Simulation summary

formula	symmetry	system	functional	remark	result	measured
Ag2CO3	P21/m	-	DFT (PBE)	-	shortest distance between two atoms 1.295 Å	-
NaBaInGa2P4	#111	-	DFT (PBE)	-	formation energy -0.2 eV per atom	-
PdTaNbSe6	#8	freestanding sheet, 2-layer	rev-vdW-DF2	-	calculated band gap 0.0 eV	-
SnPt3S8	P-3m1	sheet, 2 layers	PET-OMat-S+D3(BJ) (machine-learned potential)	-	cleavage energy 0.5 J/m²	-
In2GaAlO6	#146	Hg(Al), substitution level 1/4	DFT-LDA	-	calculated widest gap near the Fermi level 0.927 eV; calculated gap between filled and empty levels 0.000 eV	-
ScPb2TaO6	#38	neutral V(Pb), 30 atoms per supercell, pure elements as reference	MACE-MPA-0 (machine-learned potential)	-	formation energy 2.8 eV	-
B20 MnSi	-	(001) facet, 4.5 Å slab	AM05	-	work function 4.2 eV	-
Ga2AlP2As	#8	(010) facet, 5.9 Å slab	revPBE+D3(BJ)	-	calculated smallest direct gap 0.723 eV	-
hexagonal close-packed Ti	-	(0001) facet, 11.6 Å slab	MACE-MPA-0 (machine-learned potential)	-	surface energy 1.9 J/m²	Ti (P63/mmc): mean surface energy = 1.7 J/m²
ordered AlTe0.5Se0.5	#160	freestanding sheet, 1-layer	LDA+SOC	doubtful	electron affinity 4.1 eV	-
YFeNi2Pt2	#38	-	DFT (PBEsol)	-	volume 15 Å³ per atom	-
ScZrGa2Ge2	#38	(010) facet, 9.7 Å slab	DFT (PBEsol)	-	surface energy 1.4 J/m²	-
LiGaTaS4	#74	-	DFT (PBEsol)	-	volume 19 Å³ per atom	-
MgSc	#123	-	WC	-	density of states within about 0.4 eV of the Fermi level 1.089 states/eV per atom	-
TiVMnCo	#99	(110) facet, 6.2 Å slab	DFT (PBEsol)	-	density of states within about 0.2 eV of the Fermi level 1.163 states/eV per atom; spin polarisation near the Fermi level -34.93 %; largest spin moment on one atom 1.334 μB	-
NbSSe	R3m	sheet, 3 layers	DFT (PBE)	doubtful	work function 5.6 eV	-
BiSbSeTe2	-	neutral Sb(Bi) (next to 3 Se and 3 Te) in a sheet, cell size N_atoms = 20	SCAN	doubtful	ionization potential 5.9 eV	-
NiAuSn8	#21	(010) facet, 17.5 Å slab	DFT-LDA	doubtful	density of states within about 0.2 eV of the Fermi level 0.470 states/eV per atom	-
ZrCuSiAs	#129	neutral V(Zr), 32 atoms per supercell, pure elements as reference	DFT-LDA	doubtful: it includes the strain energy of another functional's geometry	formation energy 4.5 eV	-
ordered Sn0.5Si0.5C	#115	-	DFT (PBE)	-	lattice constant a 3.327 Å; lattice constant c 4.762 Å; density 5.382 g/cm³; mean distance to the nearest neighbour 1.996 Å; mean distance from C to its 4 nearest neighbours 2.051 Å	-
TiTaNbC3	#107	(110) facet, 4.4 Å slab	DFT (PBEsol)	-	mean distance to the nearest neighbour 2.131 Å; distance between the film's outermost nuclei 2.265 Å; shortest distance between two atoms 2.122 Å	-
TiNbC2	#166	(11-20) facet, 9.3 Å slab	rSCAN	-	work function 3.9 eV	-
CoNiSbI	#156	(11-20) facet, 5.9 Å slab	DFT (PBE)	-	density of states within about 0.2 eV of the Fermi level 0.653 states/eV per atom	-
TaMo	#65	(100) facet, 9.6 Å slab	DFT (PBEsol)	-	mean distance to the nearest neighbour 2.671 Å; distance between the film's outermost nuclei 7.875 Å; shortest distance between two atoms 2.616 Å	-